1. Ga2Se2Te [I41md, No. 109], Ni substituting for Ga, substitution level 1/16: PBEsol energy of substitution 2.02 eV